DFT results

Crystal & Space group & System & Theory & Remark & Result \\
\hline
AmSb (americium monoantimonide) & #166 & lanthanum-for-americium substitution, 1 in 14 & GGA-PBEsol & - & spin polarization near E$_{F}$ 6.48 %; net magnetic moment of the simulation cell (spin only) 6.243 μB; largest atomic spin magnetic moment 6.226 μB \\
In$_{3}$Te$_{4}$ & #166 & gadolinium-for-indium substitution (site 1 of 2), 1 in 12 & rVV10 & - & spin polarization near E$_{F}$ -21.81 %; net magnetic moment of the simulation cell (spin only) 7.052 μB; largest atomic spin magnetic moment 6.931 μB \\
CuNi$_{3}$S$_{8}$ & #148 & zinc-for-nickel substitution, 1 in 6 & HSE06 hybrid DFT & - & spin polarization near E$_{F}$ 95.30 %; net magnetic moment of the simulation cell (spin only) 8 μB; largest atomic spin magnetic moment 1.510 μB \\
Pt$_{2}$FeW(110) slab & #123 & 3.8 Å film & r2SCAN meta-GGA & doubtful & spin polarization near E$_{F}$ -23.53 % \\
Rh$_{2}$HoB$_{2}$C(100) slab & #139 & 3.7 Å film & GGA-PBEsol & not the ground state & spin polarization near E$_{F}$ -57.51 %; largest atomic spin magnetic moment 3.596 μB \\
L21 Co$_{2}$MnSi & - & rhenium-for-cobalt substitution, 1 in 16 & GGA-PBEsol & doubtful: the average over energy may be far from the value at the Fermi level itself, and can even change the other way & spin polarization near E$_{F}$ 47.75 % \\
PdVZr$_{2}$N & #123 & carbon-for-nitrogen substitution, 1 in 6 & HISS & - & spin polarization near E$_{F}$ -7.83 %; largest atomic spin magnetic moment 2.053 μB \\
Tl$_{3}$Eu(111) slab & #221 & 8.2 Å film & r2SCAN meta-GGA & - & spin polarization near E$_{F}$ 29.65 %; largest atomic spin magnetic moment 6.603 μB \\
Pd$_{5}$Fe & - & (010) slab, about 11 Å thick, with Pt for the outermost Pd & HSE06 hybrid DFT & - & spin polarization near E$_{F}$ -41.77 %; largest atomic spin magnetic moment 3.823 μB \\
EuNiGe3 & I4mm & (100) surface, 4.3 Å film & r2SCAN meta-GGA & - & spin polarization near E$_{F}$ 27.25 %; largest atomic spin magnetic moment 6.870 μB \\
Rh$_{2}$FeS$_{4}$ & #141 & bromine-for-sulfur substitution, 1 in 16 & WC & doubtful: the run may have ended in a false, metastable or unconverged electronic or spin state & spin polarization near E$_{F}$ -9.38 %; net magnetic moment of the simulation cell (spin only) 2.596 μB \\
CuAu-I-type MnPt & - & tantalum-for-manganese substitution, 1 in 16 & TM & - & spin polarization near E$_{F}$ -9.51 %; net magnetic moment of the simulation cell (spin only) 4.357 μB; largest atomic spin magnetic moment 3.644 μB \\
CoFe$_{2}$(001) slab & #69 & 17.8 Å film & GGA-PBEsol & - & spin polarization near E$_{F}$ -40.97 %; largest atomic spin magnetic moment 2.632 μB \\
Al$_{2}$MnGe & - & (001) slab, about 8 Å thick (on the ordered crystal's own axes) & BEEF-vdW & doubtful & spin polarization near E$_{F}$ -55.06 % \\
ScCoCuSn & F-43m & neutral Cu vacancy, 32-atom cell & GGA-PBEsol & - & spin polarization near E$_{F}$ -3.03 %; net magnetic moment of the simulation cell (spin only) 0.473 μB; largest atomic spin magnetic moment 0.630 μB \\
anti-ThCr2Si2-type BiGd$_{2}$O$_{2}$ & - & cerium-for-gadolinium substitution, 10% Ce & GGA-PBEsol & doubtful & spin polarization near E$_{F}$ -4.46 % \\
Ni$_{3}$Fe$_{2}$Mn(100) slab & #129 & 3.5 Å film & GGA-PBEsol & doubtful & spin polarization near E$_{F}$ -56.45 % \\
AlCu$_{5}$Co(11-20) slab & #160 & 3.8 Å film & r2SCAN meta-GGA & - & spin polarization near E$_{F}$ -19.71 %; largest atomic spin magnetic moment 2.110 μB \\
Pd$_{3}$Pt$_{2}$Fe$_{4}$(100) slab & #12 & 16.0 Å film & GGA-PBEsol & doubtful & spin polarization near E$_{F}$ -60.30 % \\
Mn$_{8}$Si & #139 & neutral silicon-on-manganese antisite defect (next to 11 Mn and 1 Si), 27-atom cell & r2SCAN meta-GGA & doubtful & spin polarization near E$_{F}$ -10.13 % \\
Ni$_{2}$PdFe$_{2}$Mn(110) slab & #123 & 3.7 Å film & GGA-PBEsol & doubtful & spin polarization near E$_{F}$ -48.55 % \\
GdTe$_{3}$ (gadolinium tritelluride) & - & selenium-for-tellurium substitution (6-fold site) in a sheet, 1 in 24 & GGA-PBEsol & doubtful & spin polarization near E$_{F}$ -13.26 % \\
D019 InNi$_{3}$ & - & - & r2SCAN meta-GGA & doubtful: the average over energy may be far from the value at the Fermi level itself, and can even change the other way & spin polarization near E$_{F}$ -40.38 % \\
Pd$_{5}$S$_{2}$ & #2 & manganese-for-palladium substitution (10-fold site), 1 in 20 & GGA-PBEsol & - & spin polarization near E$_{F}$ 2.25 %; net magnetic moment of the simulation cell (spin only) 3.88 μB; largest atomic spin magnetic moment 3.545 μB \\